When NiK2Cl4 in P4/mmm, No. 123 is calculated with HSE06, the calculated bandgap is 3.4 eV.
We ran LDA on GeSc2TiO6 in R3, No. 146 (ε_biax = +1% in the (0001) plane) and found that its electron effective mass m* is 2.44 mₑ.
When MnTiCaSrO6 in Pmmm, No. 47 (ε_biax = +1.5% in the (001) plane) is calculated with PBEsol, the volume per atom is 11 Å3/atom.
We ran RPBE on In2GaAsSb2 in P3m1 (at 6 GPa) and found that its volume per atom is 29 Å3/atom.
We ran PBE on ZnBeO2 in P3m1, No. 156 ((0001)-plane biaxial strain: +1.5%, cell clamped out of plane) (remark: without LO-TO splitting) and found that its maximum zone-center phonon frequency (no LO-TO splitting) is 803 cm⁻¹.
We ran rSCAN on Ru2IrTiSi4 in Pm, No. 6 (remark: doubtful: it includes the strain energy of another functional's geometry) and found that its ΔH_f is -0.5 eV atom⁻¹.
We ran PBE on NbHfGe2 in R-3m, No. 166 and found that its in-plane ρλ product is 14.19 10⁻¹⁶ Ω m² and its product of resistivity and electron mean free path along the c direction is 17.65 10⁻¹⁶ Ω m².
When GeSn2N4 in P21/m, No. 11 (pressurized to 5 GPa) is calculated with PBEsol, the unit-cell parameter a is 8.685 Å, the b-axis length is 3.278 Å, the length of lattice vector c is 8.270 Å, the volumetric mass density is 5.961 g/cc, the average nearest-neighbor distance is 1.906 Å and the mean bond length between the Sn site and its 4 nearest neighbours is 2.011 Å.
When Al2PSb in R3m, No. 160 (ε_biax = -0.8% in the (0001) plane) is calculated with PET-MAD-S 1.6 (machine-learned potential), the softest optical mode frequency at q = 0 (negative if unstable) is 74.78 cm⁻¹.
When tetragonal CdCu2GeSe4 is calculated with PET-OMAD-S (machine-learned potential), the volume per atom is 23 Å3/atom.
When NbWO4 in Cmmm (+1% biaxial strain in the (001) plane) is calculated with PW91, the DOS within ~0.2 eV of E_F is 0.516 states/eV per atom.
We ran LAK on HgCd2S3 in I-4m2, No. 119 and found that its volume per atom is 27 Å3/atom.
We ran PET-MAD-S 1.6 (machine-learned potential) on CdPbGeSe4 in I-4, No. 82 and found that its volume per atom is 32 Å3/atom.
We ran revPBE on corundum V2O3 (pressurized to 15 GPa) and found that its density of states at the Fermi level is 0.163 states/eV per atom, its spin polarisation in the vicinity of the Fermi level is 2.89 % and its maximum spin magnetic moment on a single atom is 0.878 Bohr magnetons. Experimentally, V2O3 (R-3c) at ambient pressure has an ordered moment of 1.2 μB (for V).
When Cd2SeS in P-4m2 (+2% uniaxial strain along [100]) is calculated with PBEsol, the softest optical mode frequency at q = 0 (negative if unstable) is 45.88 cm⁻¹.
We ran SevenNet-0 (machine-learned potential) on GaAl5P6 in Cm (-2.4% uniaxial strain along [010]) and found that its strain energy E_s is 3.292 meV atom⁻¹ and its axial stress under uniaxial loading (tensile positive) is -2.124 GPa.